DFT results

* wurtzite-type GaN doped with zinc on 4.17% of the cation sites and oxygen on 4.17% of the anion sites, cell and ions relaxed to zero stress, single Ga46Zn2N46O2 SQS cell: HSE06 hybrid DFT (remark: not checked against measurements) thickness coupling coefficient kt² 1.7 %
* wurtzite Zn0.67Mg0.33O with Sr on 4.17% of the cation sites, stress-free, one quasi-random Zn30Mg16Sr2O48 cell: HSE06 hybrid DFT (remark: not checked against measurements) thickness coupling coefficient kt² 12.2 %
* w-ZnO with 4.17% Ga and 2.08% compensating vacancies on the cation sublattice, cell and ions relaxed to zero stress, single Zn45Ga2O48 SQS cell: HSE06 hybrid DFT (remark: not checked against measurements) thickness coupling coefficient kt² 6.8 %
* wurtzite AlN with Be on 4.17% of the cation sites and Zr on 4.17% of the cation sites, stress-free, one quasi-random Al44Be2Zr2N48 cell: r2SCAN meta-GGA (remark: the same calculation in r2SCAN+rVV10 missed its lab check) thickness coupling coefficient kt² 7.6 %